Simulation summary

tetragonal titanium hydride by DFT (PBEsol) (remark: without LO-TO splitting) => top optical phonon 1371 cm-1
fluorite-type PtGa2 (Fm-3m) by PET-OMAD-S (machine-learned potential) (remark: without LO-TO splitting) => top optical phonon 171 cm-1
NiAs-type SnCu by SevenNet-l3i5 (machine-learned potential) (remark: without LO-TO splitting) => top optical phonon 199 cm-1
GaAlBAs3 (P3m1), +2% biaxial strain in the (11-20) plane by DFT (PBEsol) (remark: without LO-TO splitting) => top optical phonon 597 cm-1